Formula	Space group	Case	Functional	Result
CaGa3Al	#107	Cd substitutional on Al, 1-in-9 replacement	DFT (r2SCAN)	substitution energy E_sub 0.18 eV
Au3O4(010)	#14	13.6 Å thick	DFT (r2SCAN)	theoretical electronic band gap 0.00 eV